Computed values

Compound	Symmetry	Functional	Result
PdGe₂	Cmce	r2SCAN meta-GGA	mean Bader charge on palladium atoms -0.51 e; mean Bader charge on germanium atoms 0.25 e
BiGaO₃	Pnma	r2SCAN meta-GGA	mean Bader charge on bismuth atoms 1.97 e; mean Bader charge on gallium atoms 2.00 e; mean Bader charge on oxygen atoms -1.32 e
BaVTe3	Cmc21	r2SCAN+rVV10	mean Bader charge on barium atoms 1.46 e; mean Bader charge on vanadium atoms 1.15 e; mean Bader charge on tellurium atoms -0.87 e
TaFePt₆	P4/mmm	r2SCAN meta-GGA	mean Bader charge on tantalum atoms 1.87 e; mean Bader charge on iron atoms 1.01 e; mean Bader charge on platinum atoms -0.48 e
CaMg₂Au₂Zn₂	R3̄m	r2SCAN meta-GGA	mean Bader charge on calcium atoms 1.43 e; mean Bader charge on magnesium atoms 1.52 e; mean Bader charge on gold atoms -2.10 e; mean Bader charge on zinc atoms -0.14 e
NbPdCu₂	Pmmn	r2SCAN meta-GGA	mean Bader charge on niobium atoms 1.32 e; mean Bader charge on palladium atoms -0.79 e; mean Bader charge on copper atoms -0.26 e
K₂LaYTe₄	P2/m	r2SCAN+rVV10	mean Bader charge on potassium atoms 0.79 e; mean Bader charge on lanthanum atoms 1.75 e; mean Bader charge on yttrium atoms 1.89 e; mean Bader charge on tellurium atoms -1.31 e
TaNb₆Pd	I4/mmm	r2SCAN meta-GGA	mean Bader charge on tantalum atoms -0.08 e; mean Bader charge on niobium atoms 0.22 e; mean Bader charge on palladium atoms -1.26 e
La₈CuAu₂	C2/m	r2SCAN meta-GGA	mean Bader charge on lanthanum atoms 0.73 e; mean Bader charge on copper atoms -1.67 e; mean Bader charge on gold atoms -2.08 e
Sn2B2O5	P1	r2SCAN meta-GGA	mean Bader charge on tin atoms 1.43 e; mean Bader charge on boron atoms 2.43 e; mean Bader charge on oxygen atoms -1.54 e
SrIrGe₂Si	I4mm	r2SCAN meta-GGA	mean Bader charge on strontium atoms 1.39 e; mean Bader charge on iridium atoms -1.48 e; mean Bader charge on germanium atoms -0.02 e; mean Bader charge on silicon atoms 0.13 e
CrMnPtGa	F-43m	r2SCAN meta-GGA	mean Bader charge on chromium atoms 0.63 e; mean Bader charge on manganese atoms 0.66 e; mean Bader charge on platinum atoms -1.53 e; mean Bader charge on gallium atoms 0.24 e
stannite Ag₂ZnSnS₄	-	r2SCAN meta-GGA	mean Bader charge on silver atoms 0.44 e; mean Bader charge on zinc atoms 0.97 e; mean Bader charge on tin atoms 1.59 e; mean Bader charge on sulfur atoms -0.86 e
PrAuGe	P63mc	r2SCAN meta-GGA	mean Bader charge on praseodymium atoms 1.67 e; mean Bader charge on gold atoms -1.12 e; mean Bader charge on germanium atoms -0.56 e
Ca2Zn2Al	Immm	r2SCAN meta-GGA	mean Bader charge on calcium atoms 1.32 e; mean Bader charge on zinc atoms -1.17 e; mean Bader charge on aluminum atoms -0.30 e
Fe₅Ni₆Ir	Immm	r2SCAN meta-GGA	mean Bader charge on iron atoms 0.40 e; mean Bader charge on nickel atoms -0.20 e; mean Bader charge on iridium atoms -0.78 e